Calculated properties

Within r2SCAN with semicore states, an O atom (bonded to 2 Ga and 1 Zn at 1.86 to 2.00 Å) in underdense amorphous InGaZnO4 of density 5.24 g/cm³ (defect-free, melt-quenched sample 2) (remark: such values missed their lab check; a learned potential made the glass) is found to have a NQCC C_Q for ¹⁷O of -2.22 MHz.